DFT results

According to GGA-PBEsol, diffusion of the Mo self-interstitial along the (114)[1-10] symmetric tilt grain boundary in C11b MoSi2 (remark: not checked against measurements; a path might leave an antisite behind; may depend on the cell's width) has a migration activation energy Ea,m parallel to [22-1] of 2.42 eV, a lowest-direction migration energy relative to bulk of 1.07 eV and a migration barrier in the easiest direction minus the bulk's, plus the segregation energy of -4.60 eV.